DFT-PBEsol gives TiTaSi$_2$ (11$\bar{2}$0) in P$\bar{6}$m2, No. 187 (4.4 Å film) a surface energy of 2.09 J/m2.
HSE06@PBE gives the point defect V_Te (q = 0) (site 2 of 2) in trigonal Cd3SSeTe in P3m1, trigonal (calculated in a cell of 36 atoms) a calculated widest gap near the Fermi level of 0.804 eV and a calculated gap between filled and empty levels of 0.804 eV.
DFT (LDA) predicts that rock-salt gadolinium(III) nitride (001) (12.2 Å film) has a mean distance to the nearest neighbour of 2.353 Å, a distance between the film's outermost nuclei of 9.671 Å and a shortest distance between two atoms of 2.311 Å.
DFT (r2SCAN) predicts that the V$_{\mathrm{Ge}}$[0] defect (next to 2 Ge and 6 Pt) in Pt$_8$Ge$_3$Si$_5$ in Pm, No. 6 (32-atom cell) has a density of states within about 0.4 eV of the Fermi level of 0.232 states/eV per atom.
hybrid DFT (HSE06) gives NaLi2H3 in P-3m1 a calculated widest gap near the Fermi level of 4.885 eV and a calculated gap between filled and empty levels of 4.885 eV.
DFT-PBE predicts that RuNiAl$_3$ in I4mm, No. 107 has a formation energy of -0.60 eV/atom.
PBE+D3(BJ) gives BiSbSTe$_2$ in R3m, No. 160 a lattice constant a of 4.194 Å and a lattice constant c of 29.14 Å.
DFT-PBE predicts that TiTa (010) in Cmmm, No. 65 (9.3 Å film) has a surface energy of 2.08 J/m2.